Computed values

At the EV93 level, LuInSc2Tl4Se8 (space group C2/m) (at 2 GPa) shows a R(589 nm) of 32.96 %, a refractive index at 589 nm of 3.676, an extinction coefficient at 589 nm of 0.262, a refractive index at 193 nm of 1.165 and an extinction coefficient at 193 nm of 2.027.
At the PBEsol level, Ni9In2GaN3 (space group P-3m1) shows a R(589 nm) of 39.68 %, a refractive index at 589 nm of 3.330, an extinction coefficient at 589 nm of 1.826, a refractive index at 193 nm of 1.299 and an extinction coefficient at 193 nm of 1.727.
At the PBEsol level, ordered Zn0.8Hg0.2O (space group I4/m, No. 87) shows a R(589 nm) of 23.87 %, a refractive index at 589 nm of 2.828, an extinction coefficient at 589 nm of 0.453, a refractive index at 193 nm of 1.988 and an extinction coefficient at 193 nm of 1.040.
According to PBEsol, CrFeIr2 (space group P2/m, No. 10) has a R(589 nm) of 68.03 %, a refractive index at 589 nm of 5.128 and a refractive index at 193 nm of 0.894.